{"formula": "hexagonal PbCdMg10", "sg": "P-62m, No. 189", "xc": "DFT (PBEsol)", "electronic density of states near the Fermi level (within about 0.4 eV) [states/eV per atom]": 0.392}
{"formula": "orthorhombic Al5Cu", "sg": "Pmmn, No. 59", "case": "P = 4.5 GPa", "xc": "LAK", "electronic density of states near the Fermi level (within about 0.4 eV) [states/eV per atom]": 0.356}
{"formula": "tetragonal Sn2Ba3Te7", "sg": "I4/mmm, No. 139", "case": "P = 0.5 GPa", "xc": "DFT (PBEsol)", "remark": "doubtful", "electronic density of states near the Fermi level (within about 0.4 eV) [states/eV per atom]": 0.345}
{"formula": "cubic gold dioxide", "sg": "Fd-3m, No. 227", "xc": "DFT (r2SCAN)", "remark": "doubtful", "electronic density of states near the Fermi level (within about 0.4 eV) [states/eV per atom]": 0.854}
{"formula": "tetragonal Cd6S3Se2Te", "sg": "P4/mmm, No. 123", "case": "with the lattice vectors of Sn6S3Se2Te", "xc": "DFT (PBEsol)", "remark": "doubtful", "electronic density of states near the Fermi level (within about 0.4 eV) [states/eV per atom]": 0.228}
{"formula": "HfMoN2", "sg": "P-6", "xc": "DFT (PBEsol)", "electronic density of states near the Fermi level (within about 0.4 eV) [states/eV per atom]": 0.187}
{"formula": "tetragonal ordered Mg0.5Hg0.5Te", "sg": "P4/mmm, No. 123", "xc": "PBEsol+D3(BJ)", "electronic density of states near the Fermi level (within about 0.4 eV) [states/eV per atom]": 0.352}
{"formula": "Sr3Ru2O7", "sg": "I4/mmm", "xc": "SCAN", "electronic density of states near the Fermi level (within about 0.4 eV) [states/eV per atom]": 0.232, "spin polarization near the Fermi level [%]": -79.14, "largest on-site spin moment [μB]": 1.323}
{"formula": "monoclinic WTaS4", "sg": "Cm, No. 8", "xc": "PBE+D3(BJ)", "remark": "doubtful: the average over energy may be far from the value at the Fermi level itself, and can even change the other way", "electronic density of states near the Fermi level (within about 0.4 eV) [states/eV per atom]": 0.322}
{"formula": "InLiO", "sg": "C2/m", "xc": "DFT-LDA", "electronic density of states near the Fermi level (within about 0.4 eV) [states/eV per atom]": 0.173}
{"formula": "tetragonal ZnPdFe2", "sg": "P4/mmm, No. 123", "xc": "DFT (PBEsol)", "remark": "not the ground state; doubtful: the average over energy may be far from the value at the Fermi level itself, and can even change the other way", "electronic density of states near the Fermi level (within about 0.4 eV) [states/eV per atom]": 1.275}
{"formula": "tetragonal W2Hf2CaS6", "sg": "P4/mmm, No. 123", "xc": "DFT (PBEsol)", "electronic density of states near the Fermi level (within about 0.4 eV) [states/eV per atom]": 0.320}